First-principles data

Calculations on V2Re2Se5Te3 (space group P3m1) with TM yield a calculated band gap of 0.00 eV. With PBEsol, we obtain for Ga3Al2P4Sb (space group Imm2) a ΔEf of -0.35 eV/atom. With MS-PBEl, we obtain for NbCo4Ti5 (space group P4/mmm) a total magnetic moment per atom of 0.33 μB/atom. With r2SCAN, we obtain for RbAuTeSe2 (space group C2/c) a GH of 4.89 GPa, a Hill-averaged Young's modulus of 13.19 GPa, a Poisson's ratio (Hill) of 0.349, a longitudinal sound velocity vl (polycrystalline) of 1.917 km/s and a transverse sound velocity vt of the polycrystalline aggregate of 0.923 km/s. With PBEsol, we obtain for FeMnPt3Ni (space group P4mm) (external pressure of 4 GPa) (remark: not the ground state) a total magnetic moment per atom of 1.01 μB/atom. Calculations on MgCuGaTe3 (space group Cm) (lattice fixed to that of MgCuInTe3) with PBEsol yield a Debye temperature ΘD from the average sound velocity of 207.0 K. Calculations on HfPt2S3Se3 (space group P3m1) with rVV10 yield a ΔEf of -0.70 eV/atom. With MACE-MPA-0 (machine-learned potential), we obtain for Ca2Ir4InGe3 (space group P-4m2) (remark: without LO-TO splitting) a highest optical phonon frequency at Γ of 239 1/cm. With WC, we obtain for FePb4 (space group P4/mcc) a spin polarization P close to the Fermi level of -28.96 % and a largest local magnetic moment (spin contribution) of 2.461 μB. Calculations on BaBiCuS3 (space group Cmcm) with r2SCAN yield a harmonic average of the effective mass of holes over crystal directions of 1.893 m0. Calculations on Hg3MgTe4 (space group R3m) with GAM yield a GH of 11.71 GPa, a Hill-averaged Young's modulus of 30.72 GPa, an elastic tensor component C11 of 46.36 GPa, an elastic tensor component C12 of 19.75 GPa, an elastic tensor component C13 of 15.89 GPa and an elastic tensor component C33 of 48.53 GPa. Calculations on Ti2NbVSi4 (space group Pmmm) (ε_biax = -1.5% in the (010) plane) with PBEsol yield an electronic density of states near the Fermi level (within about 0.2 eV) of 0.513 states/eV per atom, an E(ε) − E(0) of 6.997 meV per atom and a ⟨σ∥⟩ (tension positive) of -5.468 GPa. Calculations on InPd4BiSb2 (space group Cc) with PBEsol yield a V/N of 20.4 Å³ per atom. Calculations on InAl2P2Sb (space group Cm) with HSE06 yield a calculated minimum direct band gap of 1.716 eV. With SevenNet-l3i5+D3(BJ) (machine-learned potential), we obtain for C10H14MgN4O8 (space group P-1) (+0.75% biaxial strain in the (001) plane) an E(ε) − E(0) of 0.085 meV per atom and a ⟨σ∥⟩ (tension positive) of 0.202 GPa. Calculations on Cs2RbTl3I6 (space group C2/m) (ε_biax = -1.2% in the (001) plane) with PET-OMat-S (machine-learned potential) yield a V/N of 50.8 Å³ per atom. Calculations on MnAu2In (space group Pmmm) with HSE06 (remark: doubtful: it includes the strain energy of another functional's geometry) yield a ΔEf of -0.24 eV/atom. Calculations on NaLaSi2O6 (space group P4/mmm) with PBEsol yield a conduction-band effective mass of 0.37 m0. With rMS-RPBEl, we obtain for PtIn7 (space group Fm-3m) (remark: doubtful: it includes the strain energy of another functional's geometry) a ΔEf of 0.05 eV/atom. With LDA, we obtain for Ba2PdS (space group Fd-3m) a calculated band gap of 1.03 eV. Calculations on LiScSn2O6 (space group R3) with PBEsol (remark: doubtful) yield a harmonic average of the effective mass of holes over crystal directions of 3.452 m0. With r2SCAN, we obtain for AgCuPS4 (space group I-4) (ε_biax = +0.75% in the (001) plane) a lattice parameter along the a axis of 5.965 Å, a c-axis length of 8.509 Å, a volumetric mass density of 3.627 g/cm³, a nearest-neighbor distance averaged over all atoms of 2.147 Å, a shortest bond length from P to its first coordination sphere of 2.046 Å and a longest center-to-vertex distance in the P coordination polyhedron of 2.046 Å. Calculations on HfZr2NbSe8 (space group I4/mmm) with r2SCAN yield an electronic density of states near the Fermi level (within about 0.4 eV) of 0.623 states/eV per atom. Calculations on In3AlGaP2As3 (space group Pm) (-0.8% [001] uniaxial strain) with PBEsol yield an E(ε) − E(0) of 0.555 meV per atom and a uniaxial tensile stress (negative in compression) of -0.873 GPa. With HSE06, we obtain for gallium(III) sulfide (Ga2S3) (space group I4_1md) (+2% [001] uniaxial strain, lateral dimensions fixed) a calculated minimum direct band gap of 3.606 eV, an E(ε) − E(0) of 1.451 meV per atom and a uniaxial tensile stress (negative in compression) of 1.115 GPa. Measurements on unstrained Ga2S3 (Cc) find a band gap of 3.4 eV. Calculations on W4Fe (space group I4/m) with r²SCAN+SOC yield a total magnetic moment per atom of 0.48 μB/atom. With HSE06, we obtain for coesite (SiO2) (space group C2/c) (+0.8% biaxial strain in the (010) plane) a longest center-to-vertex distance in the Si coordination polyhedron of 1.621 Å and a strain perpendicular to the (010) plane of -0.421 %. With SCAN, we obtain for Heusler NbCo2Al (space group Fm-3m) (remark: doubtful: it includes the strain energy of another functional's geometry) a ΔEf of -0.57 eV/atom. With rSCAN, we obtain for D022-type trinickel aluminide (remark: doubtful: it includes the strain energy of another functional's geometry) a ΔEf of -0.37 eV/atom. Experimentally, Ni3Al (Pm-3m) has a formation enthalpy of -153.1 kJ/mol. Calculations on Hf6RhSn2 (space group P-62m) with r2SCAN yield an electronic density of states near the Fermi level (within about 0.2 eV) of 0.680 states/eV per atom. With PBEsol, we obtain for YCu2Sn2 (space group P4/nmm) an electronic density of states near the Fermi level (within about 0.2 eV) of 0.320 states/eV per atom. Calculations on Hf2TeOH2Br2 (space group Pm) with HSE06+D3 yield a volumetric mass density of 7.131 g/cm³, a nearest-neighbor distance averaged over all atoms of 2.267 Å, a lattice parameter along the a axis of 5.944 Å, a cell length b of 3.486 Å, a c-axis length of 7.617 Å and a cell angle beta (conventional cell) of 102.3 degrees.